Simulation summary

## AsTeSe2 (P1)
r2SCAN+rVV10 results
volume: 32.7 Å³ per atom